Y4CuZn2Ga [R-3m, #166], Hg_Zn defect, site fraction 1/8; optPBE-vdW (remark: doubtful: it includes the strain energy of another functional's geometry); substitutional energy: -0.12 eV